- trigonal Ba$_{2}$SrMgSi$_{2}$O$_{8}$(10$\bar{1}$0) [#164]: r²SCAN (remark: perhaps lowered by a distortion) surface energy γ 0.95 J/m2